We ran DFT (PBEsol) on rhombohedral scandium(III) oxide (Sc2O3) [R3m] and found that its theoretical E_gap is 2.91 eV. In the lab, Sc2O3 (Ia-3) shows a band gap of 5.7 eV. When trigonal Cu2SbBr [P3m1] is calculated with PBEsol+D3 (remark: doubtful: it includes the strain energy of another functional's geometry), the enthalpy of formation is 0.04 eV atom⁻¹. We ran DFT (PBEsol) on GeSiO4 [C2] and found that its volume is 15.8 A^3/atom. We ran DFT-LDA on cubic KCsSe [F-43m] and found that its enthalpy of formation is -1.10 eV atom⁻¹.